Computed values

1. Rb2NpI2Cl4 (C2/m): r2SCAN+rVV10 shifted to the HSE06 gap refractive index at 589 nm for light polarized along b 1.80, refractive index at 589 nm for light polarized along c 1.81, index of refraction for 589 nm light polarized perpendicular to the bc-plane 1.92
2. KCaCrCl6 (P-31c, trigonal): r2SCAN+U+rVV10 shifted to the HSE06 gap index of refraction at 589 nm for light polarized perpendicular to the c-axis 1.74, refractive index at 589 nm for light polarized along c 1.72
3. monoclinic K2TeBr6 (P21/c, monoclinic): r2SCAN shifted to the HSE06 gap + spin-orbit coupling refractive index at 589 nm for light polarized along b 2.42, n (λ = 589 nm, E nearly ⊥ bc) 2.42, principal index of refraction at λ = 589 nm with vibration direction 5° from c 2.43
4. CuNbO3Cl (P-1, triclinic): r2SCAN shifted to the HSE06 gap principal index of refraction at λ = 589 nm with vibration direction 37° from c 2.05, index of refraction at 40° to the a-axis for a wavelength of 589 nm 2.18, refractive index at 589 nm for light polarized along b 2.27
5. Bi2PdF8 (C2/m, monoclinic): r2SCAN+rVV10 shifted to the HSE06 gap principal index of refraction at λ = 589 nm with vibration direction 38° from c 1.79, index of refraction at 25° to the a-axis for a wavelength of 589 nm 1.87, refractive index at 589 nm for light polarized along b 1.95
6. K3La3CeS8 (R-3m): r2SCAN+rVV10 shifted to the HSE06 gap index of refraction at 589 nm for light polarized perpendicular to the c-axis 2.32, refractive index at 589 nm for light polarized along c 2.08
7. CaBiO2At (I4mm, tetragonal): r2SCAN shifted to the HSE06 gap + spin-orbit coupling index of refraction at 589 nm for light polarized perpendicular to the c-axis 2.66, refractive index at 589 nm for light polarized along c 2.55
8. CuP3O8 (C2/m): r2SCAN shifted to the HSE06 gap index of refraction at 21° to the a-axis for a wavelength of 589 nm 1.63, refractive index at 589 nm for light polarized along b 1.64, principal index of refraction at λ = 589 nm with vibration direction 32° from c 1.67